Simulation summary

| Compound | Symmetry | Case | Method | Remark | Axial hyperfine parameter b of ⁹¹Zr (defined by A∥ = a + 2b) [MHz] |
|---|---|---|---|---|---|
| monoclinic ZrO₂ | - | Ni replacing Zr, charge +1, spin 1/2, about C1 symmetry, nucleus: Zr with 7 O at 2.03 to 2.47 Å, 2.47 Å from the atom with the most spin | HSE06 | hardly checked against measurements for such a metal; a lower, rearranged state exists; the isotropic part lacks core polarization | 0.35 |
| ordered Hf₀.₅Zr₀.₅O₂ | Pc | Y replacing Zr complexed with La replacing Zr, polar orthorhombic phase, Hf and Zr in alternate (001) planes, charge -1, spin 1/2, about C1 symmetry, nucleus: Zr with 7 O at 2.05 to 2.21 Å, 3.11 Å from the atom with the most spin | DD-PBE0 on HSE06 geometries | this charge is never the stable one; the isotropic part lacks core polarization | 0.16 |